Compound & Space group & Theory & Result & experimental value \\
\hline
KSnAsCl2 & #187 & DFT-PBE & ρ_calc 3.019 g cm⁻³; nearest-neighbor distance averaged over all atoms 2.798 Å; lattice parameter a 4.643 Å; c 8.947 Å; average distance from the Sn site to its 5 nearest neighbors 2.692 Å & - \\
SSnO4 & #65 & DFT-PBEsol & ρ_calc 5.321 g cm⁻³; nearest-neighbor distance averaged over all atoms 1.959 Å; lattice parameter a 6.474 Å; lattice constant b 6.583 Å; c 3.145 Å; average distance from the S site to its 6 nearest neighbors 1.959 Å & SSnO4 (Pnma): density = 4.15 g/cm³ (experimental, not X-ray) \\